DFT results

Calculations on GeSi2Se4S2 (Fdd2) with GGA-PBE yield an E_f of -0.44 eV atom⁻¹.
Calculations on Li2CoVO4 (R-3m) with r²SCAN yield an E_f of -2.15 eV atom⁻¹.
Calculations on Ni2BO4 (Fd-3m) with r²SCAN yield an E_f of -1.48 eV atom⁻¹.
With r2SCAN+D4, we obtain for As2O2Cl6 (C2/m) an E_f of -0.81 eV atom⁻¹.
Calculations on CrCmO3 (R-3c) with r2SCAN+U yield an E_f of -3.05 eV atom⁻¹.
Calculations on Rb2CrF6 (I4/mmm) with GGA-PBE yield an E_f of -2.75 eV atom⁻¹.
With r²SCAN, we obtain for Ag5Pb2O6 (P3) an E_f of -0.46 eV atom⁻¹.
With r²SCAN, we obtain for K2NaLiBe2F8 (P-3m1) an E_f of -3.27 eV atom⁻¹.
With r2SCAN+rVV10, we obtain for CoO(OH) (P3m1) (no spin) an E_f of -1.24 eV atom⁻¹.
With r²SCAN, we obtain for CrFeNi2 (Pmma) an E_f of -0.02 eV atom⁻¹.
Calculations on Ca2TiReO6 (C2/m) with r²SCAN yield an E_f of -2.87 eV atom⁻¹.
With GGA-PBE, we obtain for BOI (P6_3/m) an E_f of -1.33 eV atom⁻¹.
Calculations on La2TcFeSi2 (P-4m2) with r2SCAN+rVV10 yield an E_f of -0.54 eV atom⁻¹.
With r²SCAN, we obtain for Ba4Nb2WO12 (R3m) an E_f of -3.10 eV atom⁻¹.
With r²SCAN, we obtain for YNi3Al2 (P6/mmm) an E_f of -0.61 eV atom⁻¹.
With GGA-PBEsol, we obtain for YCo4B4 (P4_2/nmc) an E_f of -0.57 eV atom⁻¹.
With r²SCAN, we obtain for K2ZrSiO5 (Cmcm) an E_f of -2.99 eV atom⁻¹.
With r²SCAN, we obtain for Nb5GaSb2 (I4/mcm) an E_f of -0.39 eV atom⁻¹.
With r²SCAN, we obtain for RbBiO3 (R-3) (no spin) an E_f of -1.26 eV atom⁻¹.
Calculations on KFeF4 (Cmc2_1) with r2SCAN+rVV10 yield an E_f of -2.84 eV atom⁻¹.
With r²SCAN, we obtain for NaCdAs (P6_3/mmc) an E_f of -0.44 eV atom⁻¹.
Calculations on CdGaBO4 (I-4) with r²SCAN yield an E_f of -2.05 eV atom⁻¹.
Calculations on AgTaO3 (R-3c) with r2SCAN+rVV10 yield an E_f of -2.27 eV atom⁻¹.
With GGA-PBE, we obtain for La2MgPdO6 (P2_1/c) an E_f of -2.44 eV atom⁻¹.